Simulation summary

Crystal  Space group  Theory  Density [g/cm³]  Energy above competing phases [meV/atom]  Cohesive energy [eV/atom]  States at Fermi level [per eV per atom]
InSnSb  P3m1  r2SCAN+rVV10  6.83  110  2.99  0.36
MgCuAl₃  Pmma  r2SCAN+rVV10  3.41  28  3.55  0.25